Q: What does RPBE give for the Σ99 (771)[1-10] STGB in FCC copper (remark: the same calculation in r2SCAN missed its lab check)?
A: The grain boundary energy is 0.567 J/m².

Q: What does HSE06 give for the Al_{Si} defect in 4H-silicon carbide (most stable geometry for each charge state) (remark: not checked against measurements)?
A: The lowest principal value of the elastic dipole (positive if it expands the crystal) (charge -1, Fermi level at the valence band top) is 4.2 eV, the middle principal value of the elastic dipole (positive if it expands the crystal) (charge -1, Fermi level at the valence band top) is 4.2 eV and the highest principal value of the elastic dipole (positive if it expands the crystal) (charge -1, Fermi level at the valence band top) is 8.0 eV.

Q: What does DD-PBE0 on r²SCAN geometries give for an excess Pb atom in non-crystalline Si3N4 (+2 charge state, Fermi level at the middle of the gap, averaged over supercells using the most stable site in each) (remark: not checked against measurements; a learned potential made the glass; the guest binds to a flaw of the glass in some cells)?
A: The solution energy (against a free Pb atom) is -0.28 eV.

Q: What does r²SCAN+rVV10 give for N on S's site in free-standing monolayer SnS (puckered) (remark: such values missed their lab check)?
A: The transition level above valence band (+1/0) is 0.05 eV, the transition level below conduction band (+1/0) is 1.82 eV, the transition level relative to the vacuum level (+1/0) is -4.90 eV, the transition level above valence band (0/-1) is 0.54 eV, the transition level below conduction band (0/-1) is 1.33 eV and the transition level relative to the vacuum level (0/-1) is -4.41 eV.

Task: estimate the ωB97M-V//ωB97X-D3(BJ) result for the product complex of the gas-phase ligand exchange Cu(acac)2 + AlH3 → CuH(acac) + AlH2(acac) (doublet; acac: acetylacetonate) (remark: not checked against measurements).
Answer: enthalpy at 298 K relative to the separated reactants -210.6 kJ/mol

Task: estimate the PBEsol ΔSCF on r²SCAN+rVV10 geometries result for an F atom (in a molecule with no bond to the surface; bonded to C; one of 6 alike) of intact adsorbed hexafluoroacetylacetone (enol) on hydroxylated alpha-phase Al2O3 (0001) with 15.3 × 10¹⁴ bridging OH groups per cm² (surface concentration Γ = 0.73 nm⁻²) (remark: not checked against measurements; at best metastable, as a reacted form is lower; less sure, as electrons probably drifted into a level that the hole pulls down).
Answer: core-level F 1s binding-energy shift (relative to F bonded to C in gaseous Hhfac, 1.34 Å from its heavy neighbour) -1.21 eV

Task: estimate the ωB97M-V/SMD//B3LYP-D4 result for the aqueous cleavage of the Si-N bond of Si(NH2)2F-NHSiH3 (a cluster model of silicon nitride) by acetic acid (with 3 extra explicit water molecules and 1 M etchant, via an associative route) (remark: this method missed its lab check).
Answer: electronic energy of the reactant complex relative to the separated reactants -40.1 kJ/mol, electronic energy of the first transition state relative to the separated reactants (Si-O forms) -34.3 kJ/mol, electronic energy of the first intermediate relative to the separated reactants (adduct) -69.0 kJ/mol, electronic energy of the second transition state relative to the separated reactants (H transfer) -66.0 kJ/mol, electronic energy of the second intermediate relative to the separated reactants (adduct) -101.8 kJ/mol and electronic energy of the third transition state relative to the separated reactants (2 H transfers) -82.4 kJ/mol

Task: estimate the r²SCAN+rVV10 result for the reaction 1/2 N2(g) → N(surface) on bare Al(111) following nitrogen adsorption, 4.8 × 10¹⁴ cm⁻² N added (surface area of 0.83 nm² per cell) (remark: this method missed its lab check; a rebuilt layer, which a real surface needn't reach).
Answer: mean reaction energy (from zero up to this coverage) -1.74 eV and mean reaction energy (from 3.6 per nm² up to this coverage) -1.84 eV

Task: estimate the PBEsol result for the Ir_{Ti} defect in cubic titanium carbide (remark: not checked against measurements).
Answer: relaxation volume -0.4 Å³, slope of the formation energy with tensile biaxial strain in the (001) plane 11 meV/% and slope of the formation energy with tensile strain under uniaxial stress along [100] 4 meV/%

Q: What does r2SCAN give for a Ga atom (bonded to 4 O; 2.75 Å from the defect) at an O vacancy holding one H (charge -1; as H on metal; the missing O was bonded to 4 Zn; nearest metals Zn at 1.6 Å, Zn at 1.8 Å, Zn at 1.9 Å, Zn at 2.1 Å and Zn at 2.9 Å) in a-GaZnO (Ga:Zn = 1:2) (remark: such values missed their lab check; a learned potential made the glass; it may ionize in a larger cell; metals trap two of the electrons, and in HSE06 such forms are almost never as stable as charge +1)?
A: The quadrupole coupling C_Q of ⁷¹Ga is 11.0 MHz and the field-gradient asymmetry η is 0.36.

Q: What does HSE06 give for Na on B's site in free-standing monolayer h-BN (remark: the conduction band edge is a weakly bound state; such values missed their lab check)?
A: The transition level below conduction band (+1/0) is 5.68 eV, the transition level below conduction band (0/-1) is 2.38 eV and the transition level below conduction band (-1/-2) is 0.18 eV.

Task: estimate the LDA result for monoclinic (P21/c) Hf0.5Zr0.5O2 with Ta on 3.12% of cation sites and N on 1.56% of anion sites (σ = 0, single SQS configuration, Zr16Hf15TaO63N) (remark: not checked against measurements).
Answer: shortest edge of the pseudocubic cell 5.066 Å, middle edge of the pseudocubic cell 5.154 Å and longest edge of the pseudocubic cell 5.232 Å

Q: What does rev-vdW-DF2 give for Zn(Me-amd)(C2H5) adsorbed on Ni(111) (Me-amd: N,N'-dimethylacetamidinate) (remark: some starts fell apart, so it may be short-lived)?
A: The longest C-N bond length within the adsorbate is 1.48 Å.

Task: estimate the PBEsol result for the band of the rock of NH2 bonded to two Si (one mode per cell) at the reacting site after the step N-H* + MoF6 → N-MoF5* + HF on NH2/NH-terminated β-Si3N4(0001) (6.0 NH2 nm⁻², 6.0 NH nm⁻²) (in-plane cell area of 1.5 nm²) (remark: such values missed their lab check in r2SCAN+rVV10; the product may have lower forms; less sure, as it couples to atoms that were held).
Answer: harmonic wavenumber 820 cm-1

Q: What does harmonic transition-state theory on r²SCAN+rVV10//rev-vdW-DF2 give for *SiCl3 → *SiCl2 + *Cl over Mo(321) (remark: the same calculation in rev-vdW-DF2 missed its lab check on barriers; a reactant or product has no intact minimum; further bonds break past the saddle)?
A: The log10 of the forward rate constant in s⁻¹ (200 °C) is 11.6, the log10 of the forward rate constant in s⁻¹ (300 °C) is 11.8 and the log10 of the forward rate constant in s⁻¹ (400 °C) is 11.9.

Q: What does PBE0-D3(BJ) give for the gas-phase reaction Al(CH3CH(CH2)CH3)2F → Al(CH3CH(CH2)CH3)(CH3)F + CH3CHCH2 (remark: the same calculation in ωB97M-V missed its lab check on main-group barriers)?
A: The activation enthalpy at 298 K (one step) is 144.5 kJ/mol and the activation entropy at 298 K and 1 bar (one step) is -14 J/(mol K).

Task: estimate the r2SCAN result for an O atom (bonded to 4 Zn; 3.03 Å from the defect) at interstitial H (charge -1; as a hydroxyl; nearest metals Zn at 2.2 Å, Zn at 2.4 Å, Zn at 2.4 Å, In at 2.6 Å and Zn at 2.7 Å) in a-InZnO (In:Zn = 1:3) (remark: not checked against measurements; a learned potential made the glass; it may ionize in a larger cell; metals trap two of the electrons, and in HSE06 such forms are almost never as stable as charge +1; includes a lasting rearrangement of the glass; without the cell's charged background, about 0.2 eV higher per unit of positive charge; with the core hole its sign may differ).
Answer: initial-state O 1s binding-energy shift (relative to its element's mean in the defect-free film) 0.21 eV and initial-state O 1s binding-energy shift (relative to the same atom without the defect) 0.41 eV

Q: What does PW6B95-D3(BJ)//ωB97X-D3(BJ) give for the product complex of the gas-phase silylation Pt(CH2CHCH2)2 + SiH4 → Pt(CH2CHCH2)(SiH3) + CH3CHCH2 (singlet) (remark: not checked against measurements)?
A: The enthalpy at 298 K relative to the separated reactants is -105.8 kJ/mol.

Task: estimate the PBEsol on r²SCAN+rVV10 geometries result for an isolated slab with 8 metal-atom layers built from bulk P42/nmc ZrO2 in the (112) orientation (indexed in a 3.6 × 3.6 × 5.2 Å basis, double-sided H2O adsorption, 5 per side per 37 Å² cell) (remark: the same calculation in r2SCAN+rVV10 missed its lab check; it may have no barrier to the lower form; only metastable).
Answer: surface energy (mean of both faces, relative to the crystal and free H2O at 0 K) -0.83 J/m² and energy change from the bare film (per H2O taken up, negative if favorable) -1.116 eV

Q: What does r²SCAN + Kubo-Greenwood on PBEsol geometries give for Rh80C20 in amorphous form (quenched from the melt, no thermal motion) (remark: this method missed its lab check on glasses; some light atoms bonded to each other; not fully relaxed; a learned potential made the glass)?
A: The residual resistivity is 85.9 μΩ cm.

Task: estimate the r²SCAN+rVV10 on rescaled rev-vdW-DF2 geometries result for Sn-substituted Mo3Si(110) (Si-terminated, one Si → Sn, site depth 3.2 Å) (remark: the same calculation in rev-vdW-DF2 missed its lab check on pure metals).
Answer: substitution energy (Sn taken from solid α-Sn, Si returned to solid Si) 1.74 eV

Task: estimate the rev-vdW-DF2 result for the surface reaction Ti(NH3)I2(ads) → Ti(NH2)(HI)I(ads) on TiN(100) with N/Ti termination (remark: this method puts whole depositions too far uphill).
Answer: reaction energy (each species adsorbed separately) 1.14 eV

Task: estimate the rev-vdW-DF2 result for S site substituted by O2 in free-standing 2D 1T-ZrS2 (remark: the same atoms are lower as another defect; not checked against measurements).
Answer: formation energy when neutral (from O2 gas and α-S) -3.94 eV

Task: estimate the HSE06+rVV10 on r²SCAN+rVV10 geometries result for single Zr atom on freestanding graphene with a V3 defect (remark: not checked against measurements; leaving the opening costs more; this method shows no barrier at that structure).
Answer: barrier to pass through the sheet from where it lands -0.01 eV

Task: estimate the r²SCAN on r²SCAN+rVV10 cells result for amorphous SiOCN with 11% H (remark: the glass is a bond-switching model).
Answer: static dielectric constant 4.79 and electronic dielectric constant 2.75

Task: estimate the binary-encounter-Bethe (BEB) theory on Hartree-Fock orbitals with an ωB97M-V threshold result for gaseous SnMe3(NC4H8) (name: trimethyl(pyrrolidino)tin) (remark: not checked against measurements).
Answer: electron-impact ionization rate coefficient (Maxwellian electrons, kT = 2 eV) 8.3e-16 m³/s, electron-impact ionization rate coefficient (Maxwellian electrons, kT = 3 eV) 5.6e-15 m³/s, electron-impact ionization rate coefficient (Maxwellian electrons, kT = 5 eV) 3.4e-14 m³/s and electron-impact ionization rate coefficient (Maxwellian electrons, kT = 10 eV) 1.7e-13 m³/s

Task: estimate the r²SCAN ΔSCF on r²SCAN+rVV10 geometries result for a Hf atom (in C8H21HfO4; bonded to 4 O, and to 2 O of the surface) of reacted Hf(OEt)4 (turned into C8H21HfO4 (with H from the slab, on O)) on (101) face of alpha-cristobalite SiO2 carrying 4.9 hydroxyls per square nanometre as single silanols (surface concentration Γ = 0.61 nm⁻²) (remark: not checked against measurements; other products may be lower; less sure for a transition metal in a compound).
Answer: core-level Hf 4f7/2 binding-energy shift (relative to Hf bonded to 4 O in gaseous Hf(OEt)4) 0.04 eV, initial-state part of the Hf 4f7/2 shift (relative to Hf bonded to 4 O in gaseous Hf(OEt)4) 0.68 eV and final-state (screening) part of the Hf 4f7/2 shift (relative to Hf bonded to 4 O in gaseous Hf(OEt)4) -0.64 eV

Q: What does r2SCAN give for the Y_{Ti} defect in anatase (titanium dioxide) (q = -1)?
A: The Bader charge of O (mean over 4 atoms 2.1 Å from the defect's centre) is -1.19 e, the Bader charge of O (mean over 2 atoms 2.2 Å from the defect's centre) is -1.20 e, the Bader charge of Ti (mean over 4 atoms 3.1 Å from the defect's centre) is 2.32 e, the Bader charge of Ti (mean over 4 atoms 3.8 Å from the defect's centre) is 2.32 e, the Bader charge of O (one atom 3.9 Å from the defect's centre) is -1.17 e and the Bader charge of O (mean over 2 atoms 4.4 Å from the defect's centre) is -1.16 e.

Q: What does HSE06 (partly with r²SCAN force constants) + T-matrix and Boltzmann transport give for the Si_{Ga} defect in gallium antimonide-I (defect charge +1, concentration 1e20 cm⁻³, carrier-phonon scattering not included) (remark: the same calculation in r2SCAN missed its lab check on dopants that give free carriers)?
A: The mean phonon-defect scattering rate from the mass change alone (0.5 THz) is 0.0058 ns⁻¹, the mean phonon-defect scattering rate from the mass change alone (1 THz) is 0.12 ns⁻¹, the mean phonon-defect scattering rate from the mass change alone (1.5 THz) is 1.4 ns⁻¹, the mean phonon-defect scattering rate from the mass change alone (2 THz) is 8.3 ns⁻¹ and the mean phonon-defect scattering rate from the mass change alone (3 THz) is 5.7 ns⁻¹.

Q: What does r²SCAN+rVV10 with PBEsol's Born charges and ε∞ give for Hf-doped SrTiO3 perovskite (1 Hf replacing Ti per 4 f.u.) (film orientation: (001), biaxial strain: +1%, space group: P1, axes: pseudocubic with a ≤ b, single domain, temperature: 0 K, fixed strain) (remark: this method missed its lab check; for one orientation of the dopants; seems to include a switch that may be irreversible; the cell is polar, so this may be a frozen ferroelectric's response; omits the quantum motion that keeps real SrTiO3 non-polar)?
A: The permittivity between fields of ±1 MV/cm (normal to the film) is 168, the polarization induced by 1 MV/cm (normal to the film, in the stiffer sense) is 4.29 μC/cm² and the energy density stored at 1 MV/cm (normal to the film, in the stiffer sense) is 2.09 J/cm³.

Q: What does B2GP-PLYP-D3(BJ)//ωB97X-D3(BJ) give for the gas-phase ion-pair formation e⁻ + ZnMe2 → ZnMe⁺ + CH3⁻ + e⁻ (remark: not checked against measurements)?
A: The thermochemical threshold energy at 0 K is 10.36 eV.

Task: estimate the ωB97M(2)//PBE0-D3(BJ) result for the gas-phase reaction Ir(EtCp)(cod) → IrH(cod) + cyclo[C(CHCH3)CHCHCHCH] (cod: 1,5-cyclooctadiene) (remark: the same calculation in ωB97M-V missed its lab check on main-group barriers; the saddle lies below the separated products).
Answer: activation enthalpy at 298 K (one step) 328.9 kJ/mol